Simulation summary

We ran PBEsol on Mg3Rh2NiIn3 (P-62m) (remark: without LO-TO splitting) and found that its highest phonon wavenumber at q = 0 (without LO–TO splitting) is 255 cm-1. We ran PBEsol on tetragonal Ti2Cr (I4/mmm, #139) (remark: without LO-TO splitting) and found that its highest phonon wavenumber at q = 0 (without LO–TO splitting) is 278 cm-1. When orthorhombic ordered In0.4Al0.6P0.6As0.4 (Imm2, #44) is calculated with PBEsol (remark: without LO-TO splitting), the highest phonon wavenumber at q = 0 (without LO–TO splitting) is 425 cm-1. When tetragonal WRh2 (I41/amd, #141) is calculated with PBEsol (remark: without LO-TO splitting), the highest phonon wavenumber at q = 0 (without LO–TO splitting) is 244 cm-1.